Computed values

Crystal; Symmetry; Case; Theory; Mean nearest-neighbour (NN) spacing [Å]; Distance between the top and bottom atomic planes of the slab [Å]; Shortest interatomic distance d_min [Å]
(100) FeHf4 surface; #87; thickness t = 3.8 Å; r²SCAN; 2.789; 2.296; 2.735
(0001) Mo4Nb5 surface; #164; thickness t = 8.3 Å; r²SCAN; 2.645; 6.922; 2.536
(001) CoIr surface; #62; thickness t = 10.3 Å; r²SCAN; 2.536; 9.070; 2.481
(010) PdIrLa2 surface; #11; thickness t = 4.4 Å; GGA-PBEsol; 2.718; 3.354; 2.711